Computed values

When Al$_2$CoMn$_2$Fe [I4/mmm, tetragonal] is calculated with WC, the density of states within about 0.4 eV of the Fermi level is 1.014 states/eV per atom, the spin polarisation near the Fermi level is -35.37 % and the largest spin moment on one atom is 2.683 μB. We ran DFT-r2SCAN on Nb4Co3Ir5 [P2/m] and found that its density of states within about 0.4 eV of the Fermi level is 1.001 states/eV per atom, its spin polarisation near the Fermi level is -16.29 % and its largest spin moment on one atom is 1.840 μB. When Cu$_2$Pd$_2$Pt$_2$FeCr [C222, orthorhombic] is calculated with DFT-HSE06 (remark: not the ground state), the density of states within about 0.4 eV of the Fermi level is 0.307 states/eV per atom, the spin polarisation near the Fermi level is -3.37 %, the largest spin moment on one atom is 3.790 μB and the energy of mixing from FePtPdCu and CrPtPdCu in the I-4m2 structure is 4.549 meV/atom. We ran r2SCAN+rVV10 on SnPb$_5$S$_5$Te [P3m1, trigonal] (ε$_{biax}$ = -2% in the (11$\bar{2}$0) plane) and found that its density of states within about 0.4 eV of the Fermi level is 0.048 states/eV per atom.